{"formula": "SnGe3Se3Te", "sg": "Amm2", "case": "ε_biax = +1% in the (100) plane", "xc": "LDA", "power reflection coefficient at 589 nm [%]": 71.48, "index of refraction at 589 nm": 4.077, "k at 589 nm": 5.604, "index of refraction at 193 nm": 1.244, "k at 193 nm": 2.024}
{"formula": "ilmenite-type zinc metasilicate", "measured": "a = 4.746, c = 13.757 Å (ilmenite), density 5.253 g/cm³ (ilmenite, X-ray density, powder X-ray diffraction)", "xc": "HSE06", "lattice parameter along the a axis [Å]": 4.749, "length of lattice vector c [Å]": 13.83, "D_calc [g/cc]": 5.218, "mean nearest-neighbour (NN) spacing [Å]": 1.812, "shortest Zn nearest-neighbour distance [Å]": 1.981, "d_max from Zn to its first coordination shell [Å]": 1.981}
{"formula": "U2N3I3", "sg": "Pm", "xc": "rVV10", "remark": "doubtful", "density of states within about 0.2 eV of the Fermi energy [states/eV per atom]": 0.743, "electron spin polarization in an energy window around EF [%]": 26.31}
{"formula": "Na4Y2ScInS8", "sg": "C2/m", "xc": "B1WC", "calculated electronic band gap [eV]": 2.17}